r2SCAN-D4/SMD//B3LYP-D4 gives the combined attack of H3PO4(aq) and H3O⁺(aq) that cleaves the Si–N bond in silicon nitride modeled as the cluster Si(NH2)3-N(SiH3)2 (associative mechanism, 3 additional explicit waters, preformed etchant complex at 1 mol/L) (remark: this method missed its lab check) a G(reactant complex) − G(separated reactants) at 25 °C of -28.9 kJ/mol, an activation free energy from the separated reactants to the first transition state (Si–O bond formation) at 25 °C of -10.9 kJ/mol, a ΔG for forming the first intermediate, an adduct, from the separate reactants at 25 °C of -90.8 kJ/mol, a ΔG of the second intermediate vs. separated reactants (adduct, 25 °C) of -72.7 kJ/mol and a Gibbs free energy of TS3 (Si-O bond formation) relative to the separated reactants at 25 °C of -63.5 kJ/mol.
ωB97M-V/C-PCM//B3LYP-D4 predicts that the splitting of the silicon model compound SiH2(SiH3)-SiH3 at the Si-Si bond by the HF2⁻ anion in water (no additional explicit waters, 1 M etchant, associative pathway) (remark: this method missed its lab check; with so few waters the separated reactants lie too high, so the etchant seems too reactive) has a G(reactant complex) − G(separated reactants) at 25 °C of 24.8 kJ/mol, an activation free energy from the separated reactants to the first transition state (Si–F bond formation) at 25 °C of 71.0 kJ/mol, a ΔG for forming the first intermediate, an adduct, from the separate reactants at 25 °C of 52.0 kJ/mol, a ΔG of the second intermediate vs. separated reactants (bond broken, new group bound to the center, 25 °C) of 75.1 kJ/mol and a free energy of the product complex with respect to the isolated reactants at 25 °C of -80.9 kJ/mol.
ωB97M-V/SMD//B3LYP-D4 gives Si-O hydrolysis in Si(OH)3-OSi(NH2)3 (SiON cluster model, aqueous, H3PO4-assisted) (extra explicit waters: 3, etchant: 1 M, mechanism: associative) (remark: this method missed its lab check) a G(reactant complex) − G(separated reactants) at 25 °C of -19.1 kJ/mol, a G(TS1) − ΣG(isolated reactants) at 25 °C (Si–O bond formation and 2 H transfers) of 41.5 kJ/mol, a ΔG for forming the first intermediate, an adduct, from the separate reactants at 25 °C of 32.6 kJ/mol, a ΔG of the second intermediate vs. separated reactants (adduct, 25 °C) of 62.1 kJ/mol and a free energy of the product complex with respect to the isolated reactants at 25 °C of -6.0 kJ/mol.
DLPNO-CCSD(T)/CBS//B3LYP-D4 plus ωB97M-V/SMD solvation gives the aqueous-phase water attack that cleaves the Si-O bond of a low-k carbon-doped oxide model (the Si(CH3)(OH)2-OSiH3 cluster) (2 additional explicit water molecules, pure water, associative mechanism) (remark: this method missed its lab check) a G(reactant complex) − G(separated reactants) at 25 °C of 18.8 kJ/mol, a G(TS1) − ΣG(isolated reactants) at 25 °C (Si–O bond formation and 2 H transfers) of 123.1 kJ/mol, a ΔG for forming the first intermediate, an adduct, from the separate reactants at 25 °C of 121.5 kJ/mol, a ΔG of the second intermediate vs. separated reactants (adduct, 25 °C) of 61.4 kJ/mol, a Gibbs free energy of the third transition state (Si–O cleavage with 3 H transfers) relative to the separated reactants at 25 °C of 128.1 kJ/mol and a free energy of the product complex with respect to the isolated reactants at 25 °C of 32.6 kJ/mol.
ωB97M-V/SMD//B3LYP-D4 predicts that the In(OH)F(H2O)-NHIn(OH)2(H2O) + H2O2(aq) In-N bond-cleavage step without O-O scission, on a cluster model of InN (3 additional explicit water molecules, 1 M etchant, pathway in which the metal first binds the incoming group) (remark: this method missed its lab check; includes the metal's uptake of water; the metal may hold too few waters; forms with a further bridge, which can be much lower, were left out) has a G(reactant complex) − G(separated reactants) at 25 °C of -38.9 kJ/mol, an activation free energy from the separated reactants to the first transition state (In–O bond formation) at 25 °C of -25.1 kJ/mol, an intermediate free energy referenced to the free reactants (bond not yet broken, entering group other than water bonded to the metal, 25 °C) of -38.8 kJ/mol, a ΔG‡ of the second TS (In–N scission with H transfer, 25 °C) measured from the separated reactants of 27.5 kJ/mol and a free energy of the product complex with respect to the isolated reactants at 25 °C of -26.4 kJ/mol.
PBE0-D3(BJ)/SMD//B3LYP-D4 predicts that B–O bond cleavage in B(OH)2-OSi(OH)3 (a borosilicate glass cluster model) by H3PO4 in aqueous solution (extra explicit waters: 4, etchant: 1 M, mechanism: associative) (remark: this method missed its lab check) has a G(reactant complex) − G(separated reactants) at 25 °C of 7.8 kJ/mol, an activation free energy from the separated reactants to the first transition state (B–O bond formation) at 25 °C of 34.3 kJ/mol, a ΔG for forming the first intermediate, an adduct, from the separate reactants at 25 °C of 23.2 kJ/mol, a Gibbs free energy of the second transition state (H transfer) relative to the separated reactants at 25 °C of 43.7 kJ/mol, a ΔG of the second intermediate vs. separated reactants (adduct, 25 °C) of 41.9 kJ/mol and a ΔG(separated reactants → B-O cleavage TS3) at 25 °C of 51.6 kJ/mol.
ωB97M-V/C-PCM//B3LYP-D4 predicts that the aqueous cleavage of the Ti-O bond of Ti(OH)3-OTi(OH)3 (a cluster model of TiO2) by F⁻ (2 further explicit waters, etchant at 1 mol/L, a path on which the metal first binds the new group) (remark: this method missed its lab check; includes the metal's uptake of water; the metal may hold too few waters; forms with a further bridge, which can be much lower, were left out) has a G(reactant complex) − G(separated reactants) at 25 °C of -19.6 kJ/mol, an activation free energy from the separated reactants to the first transition state (Ti–F bond formation) at 25 °C of -8.9 kJ/mol, an intermediate free energy referenced to the free reactants (bond not yet broken, entering group other than water bonded to the metal, 25 °C) of -40.3 kJ/mol, a ΔG of TS2 vs. separated reactants (Ti–O cleavage, 25 °C) of -5.9 kJ/mol and a free energy of the product complex with respect to the isolated reactants at 25 °C of -4.0 kJ/mol.
ωB97M-V/SMD//B3LYP-D4 gives the aqueous oxidation of the Si-C bond of SiF3-CH2SiH3 (a cluster model of SiC or SiCO) by peracetic acid (3 further explicit waters, etchant at 1 mol/L, multistep oxidation) (remark: this method missed its lab check) a G(reactant complex) − G(separated reactants) at 25 °C of 24.2 kJ/mol, a Gibbs energy of the first transition state relative to the separated reactants (2 Si-O bonds form and H transfer, 25 °C) of 76.3 kJ/mol, a Gibbs free energy change for forming the intermediate adduct from the separated reactants at 25 °C of 42.2 kJ/mol and a free energy of the product complex with respect to the isolated reactants at 25 °C of -286.3 kJ/mol.
r2SCAN-D4/SMD//B3LYP-D4 predicts that aqueous-phase Si–O bond scission by HF + H3O⁺ in the SiGe model cluster Si(GeH3)3-OH (associative mechanism, 3 additional explicit waters, preformed etchant complex at 1 mol/L) (remark: this method missed its lab check) has a G(reactant complex) − G(separated reactants) at 25 °C of 20.2 kJ/mol, a G_rel of the Si–F bond-forming, H-transfer transition state TS1 (25 °C, zero at separated reactants) of 48.2 kJ/mol, a Gibbs free energy change for forming the intermediate adduct from the separated reactants at 25 °C of 45.7 kJ/mol and a free energy of the product complex with respect to the isolated reactants at 25 °C of 11.6 kJ/mol.
r2SCAN-D4/SMD//B3LYP-D4 gives the aqueous cleavage of the Al-As bond of Al(OH)2(H2O)-AsH2 (a cluster model of AlAs) by acid hydrolysis with H3O⁺ (3 further explicit waters, etchant at 1 mol/L, hydrolysis) (remark: this method missed its lab check; includes the metal's uptake of water; the metal may hold too few waters) a G(reactant complex) − G(separated reactants) at 25 °C of -19.5 kJ/mol, a TS ΔG relative to infinitely separated reactants, Al-As cleavage and H transfer, 25 °C of 26.5 kJ/mol and a free energy of the product complex with respect to the isolated reactants at 25 °C of -82.1 kJ/mol.
PBE0-D3(BJ)/SMD//B3LYP-D4 predicts that the aqueous cleavage of the Si-C bond of SiF3-C≡CH (a cluster model of a low-k film, as made or after a plasma) by acid hydrolysis with H3O⁺ (extra explicit waters: 3, etchant: 1 M, mechanism: associative) (remark: this method missed its lab check; probably too high, as the hydronium must stay beside the bond) has a G(reactant complex) − G(separated reactants) at 25 °C of 34.7 kJ/mol, a G(TS1) − ΣG(isolated reactants) at 25 °C (Si–O bond formation and 2 H transfers) of 84.8 kJ/mol, a Gibbs free energy change for forming the intermediate adduct from the separated reactants at 25 °C of 51.0 kJ/mol, a ΔG‡(TS2) with respect to the separated reactants for Si–C scission with H transfer at 25 °C of 117.8 kJ/mol and a free energy of the product complex with respect to the isolated reactants at 25 °C of -19.7 kJ/mol.
ωB97M-V/C-PCM//B3LYP-D4 predicts that the aqueous cleavage of the Ge-N bond of Ge(OH)3-NHGeH3 (a cluster model of germanium oxynitride) by H2O2 (keeping its O-O bond) (extra explicit waters: 3, etchant: 1 M, mechanism: associative) (remark: this method missed its lab check) has a G(reactant complex) − G(separated reactants) at 25 °C of 21.3 kJ/mol, a G(TS1) − ΣG(isolated reactants) at 25 °C (Ge–O bond formation and 2 H transfers) of 64.8 kJ/mol, a ΔG for forming the first intermediate, an adduct, from the separate reactants at 25 °C of -0.8 kJ/mol, a Gibbs free energy of TS2 (Ge–O bond formation and 3 H transfers) relative to the separated reactants at 25 °C of 59.8 kJ/mol, a ΔG of the second intermediate vs. separated reactants (adduct, 25 °C) of 24.0 kJ/mol and a ΔG(separated reactants → Ge-O cleavage TS3) at 25 °C of 31.8 kJ/mol.
ωB97M-V/C-PCM//B3LYP-D4 predicts that aqueous Si–Si hydrolysis of the silicon model cluster SiF3–SiH2F (3 additional explicit water molecules, pure water, associative mechanism) (remark: this method missed its lab check) has a G(reactant complex) − G(separated reactants) at 25 °C of 5.0 kJ/mol, a G_rel of the Si–O bond-forming, H-transfer transition state TS1 (25 °C, zero at separated reactants) of 45.0 kJ/mol, a Gibbs free energy change for forming the intermediate adduct from the separated reactants at 25 °C of 14.5 kJ/mol, a Gibbs free energy of TS2 (Si–Si cleavage with 3 H transfers) relative to the separated reactants at 25 °C of 92.4 kJ/mol and a free energy of the product complex with respect to the isolated reactants at 25 °C of -105.0 kJ/mol.
LC-ωPBE-D3(BJ)/SMD//B3LYP-D4 gives the H3PO4-aided aqueous reaction of water with the SiO2 model cluster Si(OH)3-OSi(OSiH3)3 that breaks the Si–O bond (extra explicit waters: 3, etchant: 1 M, mechanism: associative) (remark: this method missed its lab check) a G(reactant complex) − G(separated reactants) at 25 °C of 11.1 kJ/mol, an activation free energy from the separated reactants to the first transition state (Si–O bond formation) at 25 °C of 64.3 kJ/mol, a Gibbs free energy change for forming the intermediate adduct from the separated reactants at 25 °C of 53.8 kJ/mol, a free energy at 25 °C of the transition state TS2 for Si–O cleavage with 2-fold H transfer relative to the reactants at infinite separation of 61.6 kJ/mol and a free energy of the product complex with respect to the isolated reactants at 25 °C of 30.7 kJ/mol.
r2SCAN-D4/SMD//B3LYP-D4 predicts that Si–N bond cleavage by aqueous OH⁻ in the silicon nitride cluster model Si(OH)3-NHSiH3 (extra explicit waters: 6, etchant: 1 M, mechanism: associative) (remark: this method missed its lab check) has a G(reactant complex) − G(separated reactants) at 25 °C of -25.1 kJ/mol, a G(TS1) − ΣG(isolated reactants) at 25 °C (Si–O bond formation and 2 H transfers) of 37.0 kJ/mol, a ΔG for forming the first intermediate, an adduct, from the separate reactants at 25 °C of 15.1 kJ/mol, a free energy of the second transition state (2 hydrogen transfers) with respect to the isolated reactants at 25 °C of 30.8 kJ/mol, a ΔG of the second intermediate vs. separated reactants (adduct, 25 °C) of 10.6 kJ/mol and a free energy of the product complex with respect to the isolated reactants at 25 °C of -53.0 kJ/mol.
PBE0-D3(BJ)/SMD//B3LYP-D4 predicts that the aqueous oxidation of the Si-Si bond of SiF3-SiH2BH3⁻ (a cluster model of boron-doped silicon) by peracetic acid (stepwise oxidative pathway, 1 M etchant, 3 added explicit waters) (remark: this method missed its lab check) has a G(reactant complex) − G(separated reactants) at 25 °C of 22.9 kJ/mol, a Gibbs free energy change for forming the intermediate adduct from the separated reactants at 25 °C of 49.3 kJ/mol, a ΔG(TS2) vs. separated reactants (Si–O formation, Si–Si and O–O scission, H transfer, 25 °C) of 56.3 kJ/mol and a free energy of the product complex with respect to the isolated reactants at 25 °C of -479.5 kJ/mol.